First-principles data

rhombohedral ScGaO3 [R-3, No. 148]; HSEsol (remark: doubtful: it includes the strain energy of another functional's geometry); E_mix (ref. Ga2O3 and Sc2O3, both R-3) -3.702 meV/atom